Calculated properties

| formula | space group | case | method | remark | result |
|---|---|---|---|---|---|
| wurtzite GaN | - | B–vacancy complex (B_Ga–V_N), charge +3, Cs symmetry, local vibrational mode: the 7th highest of 9, in a phonon gap | r2SCAN meta-GGA | its lab check passed, but had no case like this | harmonic vibrational frequency shift on substituting ¹⁰B for the defect's ¹¹B 3.3 cm⁻¹ |
| 2H-AlN | - | Sc–N complex (Sc_Al–Nᵢ), charge -3, Cs symmetry, local vibrational mode: the 3rd highest of 3, mostly of atoms other than the defect's N | r2SCAN meta-GGA | - | isotopic shift in harmonic frequency on replacing the defect's ¹⁴N with ¹⁵N -1.9 cm⁻¹; change in harmonic vibrational wavenumber when one ¹⁴N lying 2.33 Å from the defect's nitrogen is replaced by ¹⁵N -26.6 cm⁻¹ |
| wurtzite ZnO | #186 | Al–Cu complex (Al_Zn–Cu_Zn), charge +1, Cs symmetry, local vibrational mode: the 3rd highest of 7, mainly a stretch of O-Al | r2SCAN meta-GGA | its lab check passed, but had no case like this | ¹⁶O → ¹⁸O isotope shift of the harmonic frequency for an O atom 1.80 Å from the defect Al atom -8.4 cm⁻¹ |
| diamond-cubic Ge | #227 | Bi–C complex (Bi_Ge–C_Ge), at the measured lattice, charge +1, C3v symmetry, local vibrational mode: the highest of 2, 2-fold degenerate | r2SCAN meta-GGA | - | ¹²C→¹³C isotope shift of the harmonic frequency for the defect's C atom -19.4 cm⁻¹ |
| 2H-WSe₂ | - | Cl–H complex (Cl_Se–Hᵢ), 2H polytype, at the measured lattice, charge 0, Cs symmetry, local vibrational mode: the highest of 3, mainly a stretch of W-H | r2SCAN meta-GGA | - | change in harmonic wavenumber upon deuteration at the defect's H site -689.0 cm⁻¹; harmonic isotopic frequency ratio ω_H/ω_D (D substituted for the H atom of the defect) 1.410 |
| cubic AlAs | - | C–Te complex (C_As–Te_As), charge 0, Cs symmetry, local vibrational mode: the 10th highest of 13 found about its light atoms, mostly of atoms other than the defect's C, in a phonon gap | r2SCAN meta-GGA | its lab check passed, but had no case like this; further local modes may be missing | ¹²C→¹³C isotope shift of the harmonic frequency for the defect's C atom -0.5 cm⁻¹ |
| 4H-SiC | P63mc | interstitial C next to interstitial C, 4H polytype, charge +1, Cs symmetry, local vibrational mode: the 2nd highest of 4, shared by the defect's C and C | r2SCAN meta-GGA | - | ¹²C→¹³C isotope shift of the harmonic frequency with both defect C atoms substituted -27.1 cm⁻¹; ¹²C→¹³C isotope shift of the harmonic frequency for one C atom 1.43 Å from the defect's C -14.4 cm⁻¹ |
| A-La₂O₃ | - | Ge–O complex (Ge_La–Oᵢ), charge -1, C1 but nearly Cs symmetry, local vibrational mode: the 4th highest of 5, mostly of atoms other than the defect's O | r2SCAN meta-GGA | its lab check passed, but had no case like this; the structure may be metastable in r2SCAN; the structure changed as it relaxed | harmonic ¹⁶O → ¹⁸O isotope shift for an O atom 2.88 Å from the defect O atom -25.8 cm⁻¹ |
| alpha-quartz GeO₂ | - | P–vacancy complex (P_Ge–V_O), charge -1, C1 symmetry, local vibrational mode: the 2nd highest of 7, mainly a stretch of O-P | r2SCAN meta-GGA | its lab check passed, but had no case like this | ¹⁶O → ¹⁸O isotope shift of the harmonic frequency for an O atom 1.55 Å from the defect P atom -35.4 cm⁻¹ |
| cubic InP | #216 | Cd–Si complex (Cd_In–Si_In), charge 0, Cs symmetry, local vibrational mode: the 6th highest of 8 found about its light atoms, in a phonon gap | r2SCAN meta-GGA | its lab check passed, but had no case like this; further local modes may be missing | isotopic shift Δν in the harmonic approximation (³⁰Si relative to ²⁸Si at the Si atom of the defect) -2.0 cm⁻¹ |
| wurtzite BeO | P63mc | vacancy of O next to interstitial H, charge -1, Cs symmetry, local vibrational mode: the 2nd highest of 3 | r2SCAN meta-GGA | - | change in harmonic wavenumber upon deuteration at the defect's H site -437.5 cm⁻¹; harmonic isotopic frequency ratio ω_H/ω_D (D substituted for the H atom of the defect) 1.348 |
| CuAu-I ordered InGaAs2 | P-4m2 | Si on In's site next to Zn on Ga's site, In and Ga in alternate (001) planes (the real alloy is mostly random), charge 0, C1 symmetry, local vibrational mode: the 3rd highest of 3 | r2SCAN meta-GGA | - | isotopic shift Δν in the harmonic approximation (³⁰Si relative to ²⁸Si at the Si atom of the defect) -9.6 cm⁻¹ |